DFT results

Formula, Symmetry, System, Functional, Remark, Result
reaction Hf(N(CH3)2)3Cp(NH)* → Hf(N(CH3)2)3(Cp)* + NH* on Hf/N-terminated HfN(100), -, -, r2SCAN+rVV10//rev-vdW-DF2, this method puts whole depositions too far uphill, reaction energy (each species adsorbed separately) 2.18 eV
HZO, #7, "scandium-on-hafnium substitution next to a carbon-on-oxygen substitution (Sc_Hf–C_O), polar orthorhombic phase, Hf and Zr in alternate (001) planes, charge 0, spin 1/2, on the O site with 2 Hf and 1 Zr at a mean 2.11 Å, about C1 symmetry, nucleus: Hf with 6 O at 2.09 to 2.39 Å and 1 C at 2.23 Å, 2.23 Å from the atom with the most spin", PBEsol on HSE06 geometries, this charge is never the stable one; the isotropic part lacks core polarization, isotropic ¹⁷⁷Hf hyperfine coupling a 194 MHz; axial ¹⁷⁷Hf hyperfine coupling b (A∥ = a + 2b) 16.4 MHz